PtNiSi2 (#26) (+2.4% biaxial strain in the (010) plane) was studied in DFT (PBE), where its energy relative to the unstrained structure equals 12.03 meV/atom and its avg. in-plane stress (+ = tension) equals 5.651 GPa. Within PET-MAD-S 1.6 (machine-learned potential), ordered Mg0.25Zn0.75O (#156) (+1% biaxial strain in the (0001) plane) is found to have an energy relative to the unstrained structure of 1.571 meV/atom and an avg. in-plane stress (+ = tension) of 2.106 GPa. ordered Sc0.5In0.5N (#123) (+1% uniaxial strain along [001], other dimensions held) was studied in DFT-LDA, where its energy relative to the unstrained structure equals 0.991 meV/atom and its longitudinal stress in uniaxial tension (+) or compression (−) equals 3.147 GPa. GeSi3O8 (Cmmm) (-1.5% biaxial strain in the (001) plane) was studied in DFT (PBEsol) (remark: doubtful), where its energy relative to the unstrained structure equals 6.535 meV/atom. Within MACE-MPA-0+D3(BJ) (machine-learned potential), ordered Hf0.25Zr0.75O2 (#25) (-3% biaxial strain in the (001) plane) is found to have an energy relative to the unstrained structure of 36.19 meV/atom and an avg. in-plane stress (+ = tension) of -17.48 GPa. ordered AlP0.5Sb0.5 (#115) (+1.2% shear strain between [110] and [001]) was studied in PET-OMAD-S (machine-learned potential), where its energy relative to the unstrained structure equals 0.451 meV/atom and its shearing stress (τ) equals 0.499 GPa. Hf2ZrTiO8 (#25) (+2% biaxial strain in the (001) plane) was studied in MACE-MPA-0 (machine-learned potential), where its energy relative to the unstrained structure equals 4.703 meV/atom and its avg. in-plane stress (+ = tension) equals 1.847 GPa. Within DFT (PBEsol), Ba2ScNbO6 (#123) (-1% biaxial strain in the (001) plane) is found to have an energy relative to the unstrained structure of 3.322 meV/atom and an avg. in-plane stress (+ = tension) of -3.744 GPa. Within PET-OMat-S (machine-learned potential), SiGe (P-3m1) (+1.6% biaxial strain in the (11-20) plane) is found to have an energy relative to the unstrained structure of 5.793 meV/atom and an avg. in-plane stress (+ = tension) of 2.601 GPa. Zr5Al2C3 (R-3m) (+1.6% biaxial strain in the (11-20) plane, other dimensions held) was studied in PET-MAD-S 1.6 (machine-learned potential), where its energy relative to the unstrained structure equals 8.145 meV/atom and its avg. in-plane stress (+ = tension) equals 4.790 GPa. Within MACE-MPA-0 (machine-learned potential), CuIn2Se3Br (#1) (+2% uniaxial strain along [100]) is found to have an energy relative to the unstrained structure of 0.593 meV/atom and a longitudinal stress in uniaxial tension (+) or compression (−) of 0.335 GPa. Within DFT (PBE), La2AlLuO6 (#6) (+1.6% biaxial strain in the (001) plane) is found to have an energy relative to the unstrained structure of 2.331 meV/atom and an avg. in-plane stress (+ = tension) of 1.001 GPa.